Simulation summary

Q: What does PBEsol give for interstitial C at a high-Σ asymmetric grain boundary in bcc Mo (Σ75, (3 -4 0)/(2 -11 10), 52.2°) (MLIP stability rank 87/140 (rank 1 most stable), solute coverage 0.67 atoms/nm²) (remark: not checked against measurements)?
A: The segregation energy relative to the most stable bulk Mo site (negative = bound) is -0.64 eV.